HSE06 hybrid DFT run on Nb3W2Mo4 (space group P-3m1, #164), (10-10) surface plane, 11.7 Å thin film (remark: doubtful) finished: N(E) within ~0.2 eV of EF = 0.518 states/eV per atom
DFT-LDA run on Ni2Ga2Al (space group P-3m1, #164), (11-20) surface plane, 6.0 Å thin film finished: N(E) within ~0.2 eV of EF = 0.495 states/eV per atom
optB88-vdW run on Nb2CoAl3, thin (10-10)-oriented layer, film thickness ~13 Å, plane indexed on the ordered lattice, Ru replacing the outermost Al atoms finished: N(E) within ~0.2 eV of EF = 0.956 states/eV per atom
HISS run on Hf5Mn4Ga (space group P4/mmm), (110) surface, 8.9 Å film finished: N(E) within ~0.2 eV of EF = 0.442 states/eV per atom, spin polarization near the Fermi level = -24.59 %, largest local magnetic moment (spin contribution) = 4.152 Bohr magnetons
r2SCAN meta-GGA run on Nb5Pd4Au (space group P4/mmm) finished: N(E) within ~0.2 eV of EF = 0.765 states/eV per atom
HSEsol run on Ti3Ru (space group Immm, #71), (010) surface plane, 13.3 Å thin film finished: N(E) within ~0.2 eV of EF = 0.709 states/eV per atom
r2SCAN meta-GGA run on CuZnAs (space group F-43m, #216) finished: N(E) within ~0.2 eV of EF = 0.225 states/eV per atom, avg. Fermi velocity vF = 8.057 10⁵ m/s
SOGGA run on CoAlGe (space group P4/nmm), (100) surface, 11.7 Å film finished: N(E) within ~0.2 eV of EF = 0.563 states/eV per atom, spin polarization near the Fermi level = 2.67 %, largest local magnetic moment (spin contribution) = 0.143 Bohr magnetons
r2SCAN meta-GGA run on Pd2Zn3Al2 (space group C2/m) finished: N(E) within ~0.2 eV of EF = 0.180 states/eV per atom
HSE06 hybrid DFT run on ScHfN2 (space group R-3m, #166), (11-20) surface plane, 4.8 Å thin film finished: N(E) within ~0.2 eV of EF = 0.391 states/eV per atom
r2SCAN+SOC run on Sc2SnN (space group P63/mmc, #194), (11-20) surface plane, 8.2 Å thin film finished: N(E) within ~0.2 eV of EF = 0.560 states/eV per atom
DFT (PBEsol) run on HfTiNi2Si2 (space group Pmn21, #31), (100) surface plane, 3.7 Å thin film finished: N(E) within ~0.2 eV of EF = 0.833 states/eV per atom
r2SCAN meta-GGA run on RhNi3 (space group P63/mmc), (0001) surface, 8.2 Å film (remark: doubtful) finished: N(E) within ~0.2 eV of EF = 1.156 states/eV per atom
optPBE-vdW run on Pt2Ag, (11-20) film, about 12 Å thick ({110} on the underlying cubic axes) finished: N(E) within ~0.2 eV of EF = 1.143 states/eV per atom
DFT (PBEsol) run on LaCuCoP2 (space group I-4m2, #119), (100) surface plane, 7.9 Å thin film finished: N(E) within ~0.2 eV of EF = 0.706 states/eV per atom
HSE06 hybrid DFT run on Sc4PtCu2Al (space group R-3m), (11-20) surface, 9.2 Å film finished: N(E) within ~0.2 eV of EF = 0.549 states/eV per atom